When the B1 lanthanum monoantimonide(001) surface (d_slab = 9.8 Å) is calculated with DFT (PBE) (remark: doubtful), the DOS within ~0.2 eV of E_F is 0.086 states/eV per atom. When WSBr (space group F-43m) is calculated with DFT (PBE), the calculated E_g (direct) is 0.907 eV. We ran PBE+D3(BJ) on a two-dimensional (2D) nanosheet of titanium disulphide (space group No. 194) (layer count 1) and found that its cleavage energy E_cl is 0.5 J/m2. We ran LAK on a neutral carbon self-interstitial in 4H-carborundum (space group No. 186) (C-rich limit, 32-atom supercell) (remark: doubtful: it includes the strain energy of another functional's geometry) and found that its E_form is 7.0 eV. When Al substituting for Ge in half-Heusler TiPtGe (space group F-43m) (1 in 8) is calculated with DFT-LDA (remark: doubtful), the M_tot per cell is 0.000 Bohr magnetons and the largest local magnetic moment (spin contribution) is 0.000 Bohr magnetons. We ran DFT-LDA on a two-dimensional (2D) nanosheet of Zn3Pb2SiCl18 and found that its ionisation energy is 7.8 eV. When GaAl6As7 (space group No. 8) is calculated with HSE06@PBE, the calculated largest energy gap near the Fermi level is 1.921 eV and the calculated energy separation between the highest filled and lowest empty states is 1.921 eV. We ran HSE06@PBE on Hf2ZrS6 (space group No. 148) and found that its calculated bandgap is 1.7 eV. We ran MACE-MPA-0 (machine-learned potential) on Al3InN4 (space group P-43m) and found that its V/N is 12 A^3/atom. When BaCaTiRuO6 (space group No. 47) is calculated with RPBE+U, the DOS within ~0.4 eV of E_F is 0.345 states/eV per atom. We ran DFT (PBEsol) on the CuPt-ordered In0.5Ga0.5As(11-20) surface (space group No. 160) (d_slab = 10.4 Å) and found that its E_vac − E_CBM is 4.2 eV. When the neutral selenium vacancy (site 3 of 3) in ordered WS0.5Se1.5 (space group No. 156) (24-atom supercell, elemental reference states) is calculated with PBE+D3(BJ), the E_form is 3.0 eV. When the ordered ZnS0.4Te0.6(11-20) surface (space group No. 160) (d_slab = 4.1 Å) is calculated with r2SCAN meta-GGA, the calculated bandgap is 3.1 eV. When the (001) surface of α-cristobalite SiO2 (space group P41212) (8.8 Å film) is calculated with DFT (PBEsol), the nearest-neighbor distance averaged over all atoms is 1.602 Å, the film thickness measured between the outermost atomic centers is 7.872 Å and the smallest interatomic separation is 1.529 Å. When the (001) surface of CrMnAlSb (space group P21) (9.9 Å film) is calculated with DFT (PBE), the WF is 4.2 eV. When a neutral Hf vacancy (site 2 of 2) in Hf3ZrO8 (space group I-42m) (48-atom cell, from the pure elements) is calculated with DFT (PBE), the E_form is 16.0 eV. We ran DFT-LDA on a two-dimensional (2D) nanosheet of 1T-Sc2CCl2 (layer count 1) and found that its calculated bandgap is 0.7 eV. When the neutral sulfur vacancy (site 4 of 4) in CdCu3S4 (space group No. 156) (32-atom supercell, elemental reference states) is calculated with DFT-LDA, the E_form is 1.5 eV. We ran PW91 on the (100) surface of Y3Au2 (space group P4/mbm) (12.1 Å film) and found that its DOS within ~0.2 eV of E_F is 1.150 states/eV per atom. We ran PBE0@PBE on the (11-20) surface of Zn2STe (space group R3m) (6.1 Å film) and found that its E_vac − E_CBM is 3.2 eV. We ran DFT (PBEsol) on the ordered GaP0.5As0.25Sb0.25(11-20) surface (space group No. 160) (d_slab = 4.0 Å) and found that its E_vac − E_CBM is 3.7 eV. When the IrNiGe2(100) surface (space group No. 31) (d_slab = 3.6 Å) is calculated with PW91, the DOS within ~0.4 eV of E_F is 0.677 states/eV per atom. When the (100) surface of PtNiGe (space group I-4m2) (5.8 Å film) is calculated with MACE-MPA-0 (machine-learned potential) (remark: doubtful), the surface energy γ is 1.2 J/m2. When the (0001) surface of alpha-Ti (space group P63/mmc) (11.5 Å film) is calculated with PET-OMAD-S (machine-learned potential), the surface energy γ is 1.9 J/m2. Experimentally, Ti (P63/mmc) has a mean surface energy of 1.7 J/m².